According to r2SCAN on r2SCAN+rVV10 geometries, a Si atom (in a molecule with no bond to the surface; bonded to N and 3 C) of intact adsorbed SiMe3(NEt2) on surface-hydroxylated (0001) α-Al2O3 (areal density of bridging OH = 15.3 nm⁻²) (adsorbate coverage of 0.73 per nm²) has a Bader charge of Si (ground state) of 2.86 e, a Bader charge of Si (with the core hole, counting its charge) of 2.09 e and an adsorbate's gain of Bader electrons with the core hole (which overstates the charge transfer) of 0.06.

At the LAK on r2SCAN geometries level, an O atom (bonded to 1 Ga and 2 Zn; 3.12 Å from the defect) at an O vacancy with one H 2.9 Å away (charge -1; as H on metal; the missing O was bonded to 1 Ga and 3 Zn; the metals nearest to the vacant site are Zn at 1.7 Å, Ga at 1.7 Å, Zn at 1.7 Å, Zn at 2.6 Å and Zn at 2.9 Å) in amorphous In-Ga-Zn oxide (In:Ga:Zn = 1:3:6) (remark: such values missed their lab check; a learned potential made the glass; metals trap two of the electrons, and in HSE06 such forms are almost never as stable as charge +1) shows a quadrupole coupling C_Q of ¹⁷O of 4.18 MHz.

At the r2SCAN ΔSCF level, an In atom (with a share of the trapped electrons; neighbours O at 2.09, 2.17, 2.28 and 2.35 Å; nearest metal In at 2.76 Å; 1.84 Å from the defect) at an O vacancy with one H 2.4 Å away (charge -1; as H on metal; the missing O was bonded to 2 In, 1 Ga and 1 Zn; the metals nearest to the vacant site are In at 1.5 Å, In at 1.8 Å, Zn at 2.6 Å, Ga at 2.9 Å and Zn at 3.7 Å) in amorphous oxide with a metal composition of In:Ga:Zn = 5:1:3 (remark: not checked against measurements; a learned potential made the glass; it may ionize in a larger cell; metals trap two of the electrons, and in HSE06 such forms are almost never as stable as charge +1; without the cell's charged background, about 0.2 eV higher per unit of positive charge) shows a core-level In 3d binding-energy shift (relative to its element's mean in the defect-free film) of -0.48 eV.

According to LAK ΔSCF on r2SCAN geometries, a Ga atom (with a share of the trapped electrons; neighbours O at 1.88 and 1.92 Å; H at 1.65 Å; nearest metal Ga at 2.52 Å; 1.15 Å from the defect) at an O vacancy holding one H (charge -1; as H on metal; the missing O was bonded to 2 Ga and 1 Zn; nearest metals Ga at 1.2 Å, Ga at 1.7 Å, Zn at 2.7 Å, Ga at 3.5 Å and Zn at 3.6 Å) in amorphous ternary oxide containing gallium and zinc in a mole ratio of 1 to 1 (remark: not checked against measurements; a learned potential made the glass; metals trap two of the electrons; without the cell's charged background, about 0.2 eV higher per unit of positive charge) has a core-level Ga 2p binding-energy shift (relative to its element's mean in the defect-free film) of -0.30 eV.

At the binary-encounter-Bethe (BEB) theory on G0W0 levels//ωB97X-D3(BJ) level, gaseous GaMeI2 (name: diiodo(methyl)gallium) (remark: this method missed its lab check) shows a peak total electron-impact ionization cross section of 17.1 Å².

According to CCSD(T)//ωB97X-D3(BJ), the homogeneous gas-phase protolytic reaction between ReF6 and CH3OH producing Re(CH3O)F5 and HF (remark: the same calculation in ωB97M-V missed its lab check on transition metals' reaction enthalpies; strong spin-orbit coupling is left out) has a reaction enthalpy at 298 K of -63.6 kJ/mol.

According to r2SCAN+rVV10, a top Zr atom (originally bonded to 6 F; already out on the surface, 6.4 Å from its lattice site) carrying 4 OCH3 (the surface has 4 F fewer) on fluorinated m-ZrO2(-111) with 18.0 F/nm² (with surface reconstruction, 1.33 nm² surface cell) (remark: includes a rearrangement of the surface; the surface has many rebuilt forms, and lower ones may exist; the surface is metastable, as it has a lower form) has a Bader charge of the Zr atom of 2.68 e, a total Bader charge of the ligands of -2.42 e, an outward displacement of the Zr atom of -0.61 Å, a length of the Zr atom's shortest bond to the surface of 2.39 Å and a number of the Zr atom's remaining bonds to the surface of 1.

At the optB88-vdW//rev-vdW-DF2 level, adsorbed SiH3Cl on the silicon-terminated (111) surface of C54-phase TiSi2 already bearing 15.4 fluorine adatoms per square nanometer (surface cell area 1.36 nm²) (remark: the same calculation in rev-vdW-DF2 missed its lab check on clean surfaces; the surface itself rearranges; the layer rearranges into a lower form than its reference; a pose with a barely broken bond is lower; an adsorbed state may be short-lived; the layer has a lower arrangement that the search missed; may include a further rebuilding of the surface) shows a change in adsorption energy from the clean surface (positive if weaker) of -0.02 eV.

According to r2SCAN+rVV10//rev-vdW-DF2, CH3N(CH3)CH2C(CH3)O on Ni-terminated δ-Ni2Si(100) (b < a < c setting) with 15.3 Si nm⁻² preadsorbed (surface cell area 1.05 nm²) (remark: the same calculation in rev-vdW-DF2 missed its lab check on clean surfaces; the surface itself rearranges) has an adsorption energy (negative if bound) of -2.39 eV and a change in adsorption energy from the clean surface (positive if weaker) of -0.04 eV.

At the r2SCAN on HSE06 geometries level, N on O's site next to Y on Ge's site in alpha-quartz GeO2 (P3121) (charge +1, spin 1/2, about C1 symmetry, nucleus: N with 1 O at 1.33 Å, 1 Ge at 1.89 Å and 1 Y at 2.37 Å, part of the defect and with the most spin) (remark: a lower, rearranged state exists; the sign means little, as η is near 1) shows a quadrupole coupling eQVzz/h of ¹⁴N of -4.46 MHz.

According to PBE0-D3(BJ) on r2SCAN+rVV10 geometries, the reaction Si-C + H2S → Si-SH + H-C of one molecule with one Si-C bond in amorphous SiOCN with 11% H (modelled as Si40O40N18C10H14) (at one 1.88 Å bond picked as typical, with the attacked Si bonded to 2 O, 1 N and 1 C, and the leaving C to 2 H and 2 Si at angles of 106°, 106° and 129° to the bond) (remark: not checked against measurements; the glass is a bond-switching model) has an energy of the molecule beside the bond before it reacts (relative to the free gas and the empty glass) of 0.37 eV.

According to LAK ΔSCF on r2SCAN geometries, an O atom (neighbours Zn at 1.97 Å (which has 4 O), In at 2.15 Å (5 O), In at 2.18 Å (3 O), Zn at 2.27 Å (5 O); 3.51 Å from the defect) at an O vacancy holding one H (charge -1; as H on metal; the missing O was bonded to 1 In, 1 Ga and 1 Zn; nearest metals Ga at 1.6 Å, In at 1.9 Å, Zn at 1.9 Å, Ga at 3.2 Å and In at 3.5 Å) in amorphous InGaZnO4 cooled from the melt at 3 K/ps (remark: not checked against measurements; a learned potential made the glass; metals trap two of the electrons, and in HSE06 such forms are almost never as stable as charge +1; includes a lasting rearrangement of the glass; without the cell's charged background, about 0.2 eV higher per unit of positive charge) has a core-level O 1s binding-energy shift (relative to its element's mean in the defect-free film) of -0.56 eV.

According to r2SCAN with semicore states, an O atom (bonded to 3 Ga at 1.83 to 2.05 Å) in amorphous Ga-Zn oxide (Ga:Zn = 5:1) (defect-free, quenched sample 3) (remark: such values missed their lab check; a learned potential made the glass) has a quadrupole coupling C_Q of ¹⁷O of 4.53 MHz.

At the ωB97M-V//ωB97X-D3(BJ) level, the gas-phase oxidative addition TaHCp2 + CH3OH → TaH2(CH3O)Cp2 (remark: this method missed its lab check on activation energies; strong spin-orbit coupling is left out) shows an activation enthalpy at 298 K (from separated reactants, singlet path) of 3.6 kJ/mol.

At the HSE06 level, Zn on Zr's site in monoclinic ZrO2 (P21/c) (net spin 1 μB at charge -1 and 0 μB at charge -2) (remark: one charge is never the lowest (negative U); such barriers missed their lab check, and real ones can be far lower) shows a classical capture barrier from the configuration-coordinate curves (electron capture at charge -1) of 1.21 eV.

According to r2SCAN+rVV10, a polar Pca2_1 ZrO2(001) slab between the Zr faces of two ZrB2(0001) electrodes shorted together (8 cation planes thick, AlB2-type ZrB2 strained to fit the film, abrupt single-domain model, polarization counted from cubic fluorite, at the interface that the polarization points toward) (remark: not checked against measurements; the film became distorted at an interface; the film reconstructed here) has an areal density of contacts from the film's O to the electrode's Zr of 22.5 per nm², a shortest length of contacts from the film's O to the electrode's Zr of 2.22 Å, a mean length of contacts from the film's O to the electrode's Zr of 2.31 Å, an areal density of contacts from the film's Zr to the electrode's Zr of 25.0 per nm², a shortest length of contacts from the film's Zr to the electrode's Zr of 3.08 Å and a mean length of contacts from the film's Zr to the electrode's Zr of 3.52 Å.

According to r2SCAN, an In atom (bonded to 5 O; 3.27 Å from the defect) at two interstitial H from a split H2 (charge 0; as one H on metal and a hydroxyl; the metals nearest to either H are Zn at 1.6 Å, Zn at 1.7 Å, In at 2.6 Å, Zn at 2.6 Å and In at 2.6 Å) in amorphous ternary oxide containing indium and zinc in a mole ratio of 2 to 1 (remark: not checked against measurements; a learned potential made the glass; with the core hole its sign may differ) has an initial-state In 1s binding-energy shift (relative to its element's mean in the defect-free film) of 0.20 eV and an initial-state In 1s binding-energy shift (relative to the same atom without the defect) of -0.16 eV.

According to LDA on r2SCAN+rVV10 geometries, Ti substituting for Al at the 180° domain wall on (10-10) in wurtzite AlN (IDB* zigzag inversion boundary, net charge +1 on the defect, defect density on the wall 1 per 185 Å²) (remark: not checked against measurements; uncorrected for its images' field, which can attract the wall) has a binding energy to the wall (positive if they attract) of 0.070 eV and a size of its energy difference between the two domains of 0.000 eV.

According to r2SCAN, Co substituting for Zr at the cation-centred (111) coherent twin boundary in ZrN (zirconium(III) nitride) (Fm-3m, No. 225) has a magnetic moment of Co (on the site nearest the fault plane) of 1.44 μB and a magnetic moment of Co (far from the fault) of 1.99 μB.

According to harmonic transition-state theory on RPBE//rev-vdW-DF2, the reaction AlH3(N(CH3)3)* → AlH3* + N(CH3)3* on Al-terminated RuAl(100) precovered with 2.5 (EtCp) per nm² (surface cell area 1.61 nm²) (remark: the layer rearranges into a higher form than its reference, and a lower one may exist; the barrier may be too high, as the path starts above the reactants' lowest state; the search may have missed a lower arrangement of the layer; only an estimate, as no saddle converged; may be too fast, as any rise to the separated fragments isn't counted; the reactant is unbound in this method, so this means little) has a log10 of the forward rate constant in s⁻¹ (200 °C) of 11.6, a log10 of the forward rate constant in s⁻¹ (300 °C) of 11.9 and a log10 of the forward rate constant in s⁻¹ (400 °C) of 12.2.

According to HSE06, O on C's site next to Si on C's site in 4H-SiC (P63mc) (4H polytype, charge +1, spin 1/2, on the hexagonal site of C and the quasi-cubic site of C, about Cs symmetry, nucleus: Si with 3 C at 1.87 Å, with the most spin) (remark: this charge is never the stable one; the isotropic part lacks core polarization) has an isotropic ²⁹Si hyperfine coupling a of -390 MHz and an axial ²⁹Si hyperfine coupling b (A∥ = a + 2b) of -64.5 MHz.

According to r2SCAN, a Si vacancy with added 2 H near the interface of SiO2 on Si(001) (model 2) (d_int = 2.7 Å (in Si, from interface #1)) (remark: one site in one model; shallow levels aren't counted) has a stable charge across the gap of Si of 0.00 e.

According to binary-encounter-Bethe (BEB) theory on Hartree-Fock orbitals with an ωB97M-V threshold, gaseous ZnCl(dmp) (name: chloro(3-dimethylaminopropyl)zinc) (remark: this method missed its lab check) has a peak total electron-impact ionization cross section of 20.5 Å².

According to HSE06 on r2SCAN geometries, an O atom (bonded to 2 Ga and 1 Zn; 3.00 Å from the defect) at an O vacancy with one H 2.6 Å away (charge -1; as H on metal; the missing O was bonded to 4 Zn; the metals nearest to the vacant site are Zn at 1.5 Å, Zn at 1.6 Å, Zn at 1.8 Å, Zn at 2.1 Å and Zn at 3.5 Å) in amorphous Ga-Zn oxide (Ga:Zn = 1:2) (remark: such values missed their lab check; a learned potential made the glass; metals trap two of the electrons, and in HSE06 such forms are almost never as stable as charge +1) has a quadrupole coupling C_Q of ¹⁷O of 5.24 MHz.